- Fm-3m TiN(100) on Im-3m V(100): r2SCAN+rVV10 interfacial work of separation 4.77 J/m^2, smallest cross-interface atomic separation 1.95 Å, contact potential difference -1.06 eV
- Fm-3m Mg2Ge(110) on F-43m CdSe(110), fit 2: r2SCAN+rVV10 interfacial work of separation 0.888 J/m^2, smallest cross-interface atomic separation 2.52 Å, dipole-induced potential shift at the interface -0.609 eV
- rhombohedral NaBiO3(0001)/zinc-blende AgI(111)B: r2SCAN+rVV10 interfacial work of separation 0.369 J/m^2, smallest cross-interface atomic separation 2.40 Å, dipole-induced potential shift at the interface -2.32 eV
- antiperovskite Ti3AlC(100)/hexagonal Ru(10-10): r2SCAN+rVV10 interfacial work of separation 5.11 J/m^2, smallest cross-interface atomic separation 1.99 Å, contact potential difference -0.436 eV